{"compound": "interstitial O near the interface of Al2O3 on As-terminated In0.5Ga0.5As(001)", "system": "0.2 Å into the In0.5Ga0.5As from interface 1, the upper As-terminated (001) face of In0.5Ga0.5As against Al2O3, bonded to 1 Al + 1 As at charge +2, bonded to 1 Al + 1 As at charge 0", "method": "HSE06", "remark": "one site in one model; one charge is only metastable; includes a wider rearrangement of the stack; this method missed its lab check; includes rebonding", "vertical level above valence band of In0.5Ga0.5As (charge +2 to +1) [eV]": 0.85, "relaxation energy after the vertical transition (charge +2 to +1) [eV]": 0.93, "mass-weighted displacement ΔQ between the charge states (+2/+1) [amu^½ Å]": 12.7}